Computed values

Crystal, Symmetry, Case, Method, Result
CuAu-ordered GaAlAs2, P-4m2, "Bi on Al's site, an ordered alloy", HSE06, "nearest-neighbour distance dNN of Bi (neighbour: As), charge +2 2.66 angstrom; Δr(Bi) from the lattice site, q = +2 0.02 angstrom; nearest-neighbour distance dNN of Bi (neighbour: As), charge +1 2.72 angstrom; Δr(Bi) from the lattice site, q = +1 0.01 angstrom; nearest-neighbour distance dNN of Bi (neighbour: As), charge 0 2.77 angstrom; Δr(Bi) from the lattice site, q = 0 0.06 angstrom"
cubic GaAs, -, Bi_{Ga}, HSE06, "nearest-neighbour distance dNN of Bi (neighbour: As), charge +2 2.67 angstrom; Δr(Bi) from the lattice site, q = +2 0.08 angstrom; nearest-neighbour distance dNN of Bi (neighbour: As), charge +1 2.70 angstrom; Δr(Bi) from the lattice site, q = +1 0.03 angstrom; nearest-neighbour distance dNN of Bi (neighbour: As), charge 0 2.71 angstrom; Δr(Bi) from the lattice site, q = 0 0.41 angstrom"
zinc-blende AlAs, F-43m, Bi on Al's site, r²SCAN, "nearest-neighbour distance dNN of Bi (neighbour: As), charge +2 2.68 angstrom; Δr(Bi) from the lattice site, q = +2 0.10 angstrom"